S in place of Si at the interface of CoSi2(001) on Si(001), sevenfold, 1.69×10¹⁴ per cm² | r²SCAN (remark: another sort of site lies lower; a lone dopant may differ; an idealized interface; this method failed its lab check) | n-type SBH modulation by the interfacial dopant, relative to the undoped contact -0.16 eV
boron replacing silicon at the interface between PdSi(001) and Si(111), 0.65 x 10^14 cm^-2 | r²SCAN (remark: the Fermi level reaches a band edge; an idealized interface; this method failed its lab check) | n-type SBH modulation by the interfacial dopant, relative to the undoped contact 0.17 eV
C in place of Si at the interface of C54-TiSi2(010) on Si(001), 1.35×10¹⁴ per cm² | HSE06 (remark: another sort of site lies lower; an idealized interface; the same calculation in r2SCAN failed its lab check) | n-type SBH modulation by the interfacial dopant, relative to the undoped contact 0.08 eV
F as an interstitial at the interface of TiSi(010) on Si(110), 1.59×10¹⁴ per cm² | HSE06 (remark: another sort of site lies lower; an idealized interface; the same calculation in r2SCAN failed its lab check) | n-type SBH modulation by the interfacial dopant, relative to the undoped contact 0.10 eV
W in place of Ti at the interface of C54-TiSi2(010) on Si(001), 0.67×10¹⁴ per cm² | r²SCAN (remark: an idealized interface; this method failed its lab check) | n-type SBH modulation by the interfacial dopant, relative to the undoped contact 0.02 eV
arsenic replacing silicon at the interface between Ti$_{5}$Si$_{3}$(0001) and Si(111), 1.95 x 10^14 cm^-2 | r²SCAN (remark: another sort of site lies lower; an idealized interface; this method failed its lab check) | n-type SBH modulation by the interfacial dopant, relative to the undoped contact -0.02 eV
phosphorus replacing silicon at the interface between NiSi(212) and Si(001), 0.56 x 10^14 cm^-2 | r²SCAN (remark: a nearly equal site gives another shift; an idealized interface; this method failed its lab check) | n-type SBH modulation by the interfacial dopant, relative to the undoped contact -0.04 eV
aluminum replacing silicon at the interface between ScSi(010) and Si(001), 1.69 x 10^14 cm^-2 | HSE06 (remark: a nearly equal site gives another shift; the Fermi level reaches a band edge; a lone dopant may differ; an idealized interface; the same calculation in r2SCAN failed its lab check) | n-type SBH modulation by the interfacial dopant, relative to the undoped contact 0.11 eV
interfacial Ge occupying the Ga site at the Pd(001)/GaAs(001) contact, 1.56 x 10^14 cm^-2 | r²SCAN (remark: an idealized interface; this method failed its lab check on Si and Ge) | n-type SBH modulation by the interfacial dopant, relative to the undoped contact -0.04 eV
Y substituting for Ni at the NiSi(100)/Si(111) interface, 1.3 x 10^14 cm^-2 | r²SCAN (remark: another sort of site lies lower; a lone dopant may differ; an idealized interface; this method failed its lab check) | n-type SBH modulation by the interfacial dopant, relative to the undoped contact -0.03 eV
Pt substituting for Ni at the NiGe(010)/Ge(001) interface, 0.78 x 10^14 cm^-2 | r²SCAN (remark: the Fermi level reaches a band edge; an idealized interface; this method failed its lab check) | n-type SBH modulation by the interfacial dopant, relative to the undoped contact -0.01 eV
ErAs(001)//GaAs(001) interface (As-terminated), In_Ga substitutional, 0.78 x 10^14 cm^-2 | r²SCAN (remark: the Fermi level reaches a band edge; an idealized interface; this method failed its lab check on Si and Ge) | n-type SBH modulation by the interfacial dopant, relative to the undoped contact 0.00 eV
interfacial Ni_Ti in the C49-TiSi$_{2}$(021)/Si(110) contact, 1.19 x 10^14 cm^-2 | HSE06 (remark: another sort of site lies lower; a nearly equal site gives another shift; an idealized interface; the same calculation in r2SCAN failed its lab check) | n-type SBH modulation by the interfacial dopant, relative to the undoped contact 0.23 eV
Cl in an interstitial site at the interface between ScSi(010) and the Si(001) substrate, 1.69 x 10^14 cm^-2 | HSE06 (remark: another sort of site lies lower; the Fermi level reaches a band edge; a lone dopant may differ; an idealized interface; the same calculation in r2SCAN failed its lab check) | n-type SBH modulation by the interfacial dopant, relative to the undoped contact 0.01 eV
interfacial indium impurity on silicon lattice sites, CoSi(001) on Si(001), 1.35 x 10^14 cm^-2 | HSE06 (remark: an idealized interface; the same calculation in r2SCAN failed its lab check) | n-type SBH modulation by the interfacial dopant, relative to the undoped contact 0.26 eV
Sb substituting for Si at the type-B NiSi$_{2}$(111)/Si(111) interface, 0.49 x 10^14 cm^-2 | r²SCAN (remark: a nearly equal site gives another shift; an idealized interface; this method failed its lab check) | n-type SBH modulation by the interfacial dopant, relative to the undoped contact -0.06 eV
Sb in place of Si at the interface of Ti5Si3(0001) on Si(111), 1.95×10¹⁴ per cm² | r²SCAN (remark: a lone dopant may differ; an idealized interface; this method failed its lab check) | n-type SBH modulation by the interfacial dopant, relative to the undoped contact -0.20 eV
antimony replacing germanium at the interface between PtGe$_{2}$(100) and Ge(001), 1.55 x 10^14 cm^-2 | HSE06 (remark: the Fermi level reaches a band edge; a coarse k-mesh; a lone dopant may differ; an idealized interface; the same calculation in r2SCAN failed its lab check) | n-type SBH modulation by the interfacial dopant, relative to the undoped contact -0.18 eV
germanium replacing silicon at the interface between ZrSi(001) and Si(111), 1.95 x 10^14 cm^-2 | r²SCAN (remark: an idealized interface; this method failed its lab check) | n-type SBH modulation by the interfacial dopant, relative to the undoped contact -0.01 eV
Cl in an interstitial site at the interface between TiSi(001) and the Si(111) substrate, 1.95 x 10^14 cm^-2 | HSE06 (remark: another sort of site lies lower; a lone dopant may differ; an idealized interface; the same calculation in r2SCAN failed its lab check) | n-type SBH modulation by the interfacial dopant, relative to the undoped contact -0.21 eV
In in place of Si at the interface of Y3Si5(0001) on Si(111), 1.3×10¹⁴ per cm² | HSE06 (remark: a nearly equal site gives another shift; an idealized interface; the same calculation in r2SCAN failed its lab check) | n-type SBH modulation by the interfacial dopant, relative to the undoped contact 0.25 eV
Bi substituting for Si at the type-B CoSi$_{2}$(111)/Si(111) interface, 0.65 x 10^14 cm^-2 | r²SCAN (remark: an idealized interface; this method failed its lab check) | n-type SBH modulation by the interfacial dopant, relative to the undoped contact -0.07 eV
O in an interstitial site at the interface between NiSi(212) and the Si(001) substrate, 1.69 x 10^14 cm^-2 | HSE06 (remark: another sort of site lies lower; an idealized interface; the same calculation in r2SCAN failed its lab check) | n-type SBH modulation by the interfacial dopant, relative to the undoped contact -0.05 eV
Se substituting for N at the Pd(001)/GaN(0001) interface, 1.42 x 10^14 cm^-2 | r²SCAN (remark: a lone dopant may differ; an idealized interface; this method failed its lab check on Si and Ge) | n-type SBH modulation by the interfacial dopant, relative to the undoped contact -0.18 eV
Al substituting for Si at the CoSi$_{2}$(001)/Si(001) interface with a half monolayer of Co, 0.84 x 10^14 cm^-2 | r²SCAN (remark: an idealized interface; this method failed its lab check) | n-type SBH modulation by the interfacial dopant, relative to the undoped contact 0.00 eV
H as an interstitial at the interface of MoSi2(001) on Si(110), 1.59×10¹⁴ per cm² | r²SCAN (remark: an idealized interface; this method failed its lab check) | n-type SBH modulation by the interfacial dopant, relative to the undoped contact -0.02 eV
interfacial Zn occupying the Ga site at the Ag(110)/GaAs(110) contact, 2.2 x 10^14 cm^-2 | HSE06 (remark: an idealized interface; the same calculation in r2SCAN failed its lab check on Si and Ge) | n-type SBH modulation by the interfacial dopant, relative to the undoped contact 0.05 eV
yttrium atom replacing titanium at the interface between Ti(0001) and the 4H-SiC(0001) substrate, 3.05 x 10^14 cm^-2 | HSE06 (remark: an idealized interface; the same calculation in r2SCAN failed its lab check on Si and Ge) | n-type SBH modulation by the interfacial dopant, relative to the undoped contact 0.04 eV
substitutional Co on the Ni site at the NiGe(001)/Ge(001) interface, 1.03 x 10^14 cm^-2 | r²SCAN (remark: the Fermi level reaches a band edge; an idealized interface; this method failed its lab check) | n-type SBH modulation by the interfacial dopant, relative to the undoped contact 0.00 eV
S_P at the TiN(001)/InP(001) interface, 0.72 x 10^14 cm^-2 | r²SCAN (remark: the Fermi level reaches a band edge; an idealized interface; this method failed its lab check on Si and Ge) | n-type SBH modulation by the interfacial dopant, relative to the undoped contact 0.14 eV
Sc-for-Ti substitution at the TiSi$_{2}$(311)/Si(111) interface, TiSi$_{2}$ in the C54 phase, 1.3 x 10^14 cm^-2 | r²SCAN (remark: an idealized interface; this method failed its lab check) | n-type SBH modulation by the interfacial dopant, relative to the undoped contact -0.06 eV
N in place of Si at the interface of NiSi2(001) on Si(001), 1.69×10¹⁴ per cm² | HSE06 (remark: another sort of site lies lower; a nearly equal site gives another shift; this method puts another site lower; an idealized interface; the same calculation in r2SCAN failed its lab check) | n-type SBH modulation by the interfacial dopant, relative to the undoped contact 0.05 eV